Computed values

We ran r²SCAN molecular dynamics on the recoil ejection of O from the surface of surface-fluorinated bixbyite In$_{2}$O$_{3}$(111), 3.4 bridging F nm⁻² (kick 25° from the outward normal at a random open azimuth to the O atom, which has 3 O-In bonds to the surface and lies 0.63 Å below the highest atom, 1.78 nm² cell at 0 K) (remark: not checked against measurements) and found that its energy threshold for recoil-induced ejection (E$_{thr}$) is 7.51 eV and its recoil-threshold to frozen-atom-removal energy ratio is 1.20. When a free-standing (100) slab of polar orthorhombic (Pca21) HfO$_{2}$ with 6 cation layers (polar axis c, 1×2 cell, bare, doped with 1 Ta for Hf and 1 N for O per 51 Å² cell, dopants in the outermost cation layer) is calculated with PBEsol on r²SCAN+rVV10 geometries (remark: the same calculation in r2SCAN+rVV10 missed its lab check; the doped film is only metastable with the dopants in the middle), the dopant segregation energy referenced to the mid-film site, negative when segregation is favored is -0.704 eV per Ta. When AlCpCl adsorbed on Al-terminated NiAl(100) is calculated with RPBE//rev-vdW-DF2 (remark: the same calculation in rev-vdW-DF2 missed its lab check; an adsorbate's ring lies on the surface, and has nearly left its metal), the formation energy referenced to solid Al and gas-phase CH$_{4}$, HCl and H$_{2}$ is 4.35 eV. We ran r²SCAN+rVV10//rev-vdW-DF2 on IrCl₃(ads) on B-precovered Ir(111) with an B areal density of 21.3 × 10^14 cm⁻² (1.03 nm² cell) (remark: the same calculation in rev-vdW-DF2 missed its lab check on clean surfaces; the surface itself rearranges; it may split as it lands; the search may have missed a lower arrangement of the layer) and found that its chemisorption or physisorption energy (negative if bound) is -5.94 eV. When the product complex of the gas-phase silylation MoH2Cp2 + Si2Cl6 → MoH(SiCl3)Cp2 + SiHCl3 (singlet) is calculated with r²SCAN-D4//ωB97X-D3(BJ) (remark: not checked against measurements), the enthalpy relative to the separated reactants at 298 K is -92.8 kJ/mol. When a freestanding (110) thin film (t = 0.21 nm) of OsSi [Pm-3m] (1 atomic layer, 300 K, current along [001]) is calculated with PBEsol on rescaled r²SCAN geometries (remark: not checked against measurements), the ballistic electrical conductance per unit transverse length is 4.65 G₀/nm, the specific ballistic conductance G$_{b}$/A is 1.74 ×10¹⁵ S/m², the ballistic conductance per unit area normalised by its bulk value is 3.90, the conductivity ratio σ/σ$_{bulk}$ assuming equal, constant relaxation times is 2.10 and the majority-spin fraction of the ballistic conductance is 36 %. When an O atom (bonded to 1 In and 2 Ga at 1.88 to 2.21 Å) in amorphous In-Ga-Zn oxide (In:Ga:Zn = 3:2:1) (defect-free, quenched sample 6) is calculated with DFT (r2SCAN) (remark: such values missed their lab check; a learned potential made the glass), the ¹⁷O quadrupole coupling constant (C_Q) is 5.19 MHz and the EFG asymmetry parameter η is 0.80. We ran r²SCAN+rVV10 on the band of the symmetric C-H stretch of CH3 bonded to N (4 modes per cell) at the reacting site after the step O-Mo(NMe2)3* → O-MoH(NMe2)2* + MeN=CH2 (earlier: Mo(NMe2)4 binds at O-H and loses NMe2 as HNMe2) on hydroxylated (101) face of α-cristobalite SiO$_{2}$ with 4.9 OH nm⁻² present as single silanols (1.6 nm² cell) (remark: such values missed their lab check in r2SCAN+rVV10; the product may have lower forms) and found that its ω$_{harm}$ (lowest mode of the band) is 2961 cm^-1, its upper end of the band's harmonic frequency range is 2984 cm^-1, its harmonic vibrational wavenumber for light polarised along the surface normal is 2979 cm^-1 and its harmonic frequency for in-plane polarization is 2972 cm^-1. When a N-for-O substitution paired with a Sr-for-Hf substitution ($\mathrm{N_{O}}$–$\mathrm{Sr_{Hf}}$) in HfZrO$_{4}$ [Pc] (polar orthorhombic phase, Hf and Zr in alternate (001) planes, charge 0, spin 1/2, on the O site with 2 Hf and 1 Zr at a mean 2.11 Å, about C1 symmetry) is calculated with hybrid DFT (HSE06), the total spin population on the Hf atoms is 0.01 electrons, the total spin population on the N atoms is 0.75 electrons, the total spin population on the O atoms is 0.25 electrons, the total spin population on the Sr atoms is 0.00 electrons and the total spin population on the Zr atoms is 0.00 electrons. We ran RPBE on r²SCAN geometries on an extra Sn atom in amorphous Ti37Al27C36 (relaxed from the largest voids, mean over sites) (remark: the same calculation in r2SCAN missed its lab check; a learned potential made the glass; other atoms move most in some hops; an estimate, as the glass settled further at some sites; some hops don't start from their lowest state; single hops understate the barrier to diffusion) and found that its saddle-point solution energy of the lowest-barrier hop vs. bulk Sn is 2.59 eV. When the elementary step Si$_{3}$H$_{8}$* → SiH$_{3}$SiH$_{2}$SiH$_{2}$* + H* on the Si-precovered (15.8 per nm²) Si-terminated PtSi(011) surface, axes b < a < c (1.58 nm² cell) is calculated with r²SCAN+rVV10//rev-vdW-DF2 (remark: not checked against measurements; the surface itself rearranges; the layer rearranges into a lower form than its reference; an adsorbed state may be short-lived; the search may have missed a lower arrangement of the layer), the surface reaction energy ΔE, each adsorbate in its own cell is -1.32 eV. When a T-phase MgI$_{2}$ homobilayer with parallel AA stacking (sites lettered from the bottom, anions in capitals) is calculated with r²SCAN+rVV10 (remark: not checked against measurements), the calculated E$_{gap}$ is 4.20 eV.